Simulation summary

Task: estimate the r²SCAN ΔSCF on r²SCAN+rVV10 geometries result for a Ge atom (in GeH3; bonded to 3 H, and to Si and 2 Ni of the surface) of reacted GeH4 (split into GeH3 (on Ni and Si) and H (on Si)) on clean NiSi(010) surface (indexed in Pnma with b as the shortest axis) (θ = 0.89 nm⁻²) (remark: not checked against measurements; the thin slab distorts; the surface is metastable, as it has a lower form; a 3p hole stands in for the 3d one; other products may be lower).
Answer: Ge 3d5/2 CLS relative to Ge coordinated to 4 H in an isolated GeH4 molecule, with the pre-adsorption surface work function added -2.35 eV, initial-state Ge 3d5/2 binding energy shift (vs. Ge bound to 4 H in gaseous GeH4, work function of the adsorbate-free surface added) 1.18 eV and screening contribution ΔE_scr to the Ge 3d5/2 XPS shift from Ge with 4 H nearest neighbours in GeH4 vapour, after adding the surface's pre-adsorption work function -3.53 eV

Q: What does r²SCAN ΔSCF on r²SCAN+rVV10 geometries give for a Ge atom (in Cl3Ge; bonded to 3 Cl, and to Ni of the surface) of reacted GeCl4 (split into Cl3Ge (on Al and Ni) and Cl (on Al and Ni)) on bare NiAl(110) (coverage 1.08 per nm²) (remark: not checked against measurements; a 3p hole stands in for the 3d one; other products may be lower)?
A: The Ge 3d5/2 CLS relative to Ge coordinated to 4 Cl in an isolated GeCl4 molecule, with the pre-adsorption surface work function added is -4.04 eV, the initial-state Ge 3d5/2 binding energy shift (vs. Ge bound to 4 Cl in gaseous GeCl4, work function of the adsorbate-free surface added) is -1.16 eV and the screening contribution ΔE_scr to the Ge 3d5/2 XPS shift from Ge with 4 Cl nearest neighbours in GeCl4 vapour, after adding the surface's pre-adsorption work function is -2.88 eV.

Q: What does RPBE ΔSCF on r²SCAN+rVV10 geometries give for a Ge atom (bonded to 4 H) of intact adsorbed GeH4 on Mo(110), with half a layer of O in threefold hollows (2×1) (coverage 0.89 per nm²) (remark: not checked against measurements; a 3p hole stands in for the 3d one; at best metastable, as a reacted form is lower)?
A: The Ge 3d5/2 CLS relative to Ge coordinated to 4 H in an isolated GeH4 molecule, with the pre-adsorption surface work function added is -1.71 eV.

Task: estimate the RPBE ΔSCF on r²SCAN+rVV10 geometries result for a Ge atom (in GeH; bonded to H, and to 3 Co of the surface) of reacted GeH4 (split into GeH (on Co) and 3 × H (on Co)) on bare Co(0001) slab (θ = 1.19 nm⁻²) (remark: not checked against measurements; a 3p hole stands in for the 3d one; other products may be lower).
Answer: Ge 3d5/2 CLS relative to Ge coordinated to 4 H in an isolated GeH4 molecule, with the pre-adsorption surface work function added -3.04 eV

Q: What does r²SCAN ΔSCF on r²SCAN+rVV10 geometries give for a Ge atom (bonded to 2 Cl, and to O of the surface) of intact adsorbed GeCl2 on hydroxylated α-Al2O3(0001) surface with 15.3 bridging OH groups per nm² (θ = 0.73 nm⁻²) (remark: not checked against measurements; a 3p hole stands in for the 3d one)?
A: The Ge 3d5/2 binding energy shift relative to Ge bonded to 2 Cl in gas-phase GeCl2 is -3.16 eV, the Ge 3d5/2 binding-energy shift excluding final-state relaxation, relative to Ge coordinated to 2 Cl in gaseous GeCl2 is -1.97 eV and the final-state effect on the Ge 3d5/2 core-electron binding energy shift from Ge bonded to 2 Cl in gaseous GeCl2 is -1.19 eV.

Task: estimate the r²SCAN ΔSCF on r²SCAN+rVV10 geometries result for a Ge atom (in GeH; bonded to H, and to 3 Rh of the surface) of reacted GeH4 (split into GeH (on Rh) and 3 × H (on Rh)) on bare Rh(111) slab (θ = 1.01 nm⁻²) (remark: not checked against measurements; a 3p hole stands in for the 3d one; other products may be lower).
Answer: Ge 3d5/2 CLS relative to Ge coordinated to 4 H in an isolated GeH4 molecule, with the pre-adsorption surface work function added -2.85 eV, initial-state Ge 3d5/2 binding energy shift (vs. Ge bound to 4 H in gaseous GeH4, work function of the adsorbate-free surface added) 1.02 eV and screening contribution ΔE_scr to the Ge 3d5/2 XPS shift from Ge with 4 H nearest neighbours in GeH4 vapour, after adding the surface's pre-adsorption work function -3.87 eV

Q: What does PBEsol ΔSCF on r²SCAN+rVV10 geometries give for a Ge atom (in Ge2H5; bonded to 2 H and Ge, and to 3 Cu of the surface) of reacted Ge2H6 (split into Ge2H5 (on Cu) and H (on Cu)) on bare Cu(111) slab (θ = 1.14 nm⁻²) (remark: not checked against measurements; a 3p hole stands in for the 3d one; other products may be lower)?
A: The ΔBE(Ge 3d5/2) vs. Ge bonded to 3 H and Ge in Ge2H6(g) after adding Φ of the adsorbate-free surface is -2.08 eV.